DFT results

compound & symmetry & system & method & result \\
\hline
(11$\bar{2}$0)-oriented NiSn$_2$Zn surface & P$\bar{3}$m1 & 4.2 Å thin film & DFT-PBEsol & γ$_{surf}$ 0.98 J m⁻² \\
NbO$_5$P & P4/nmm & - & DFT-PBEsol & formation enthalpy -2.50 eV per atom \\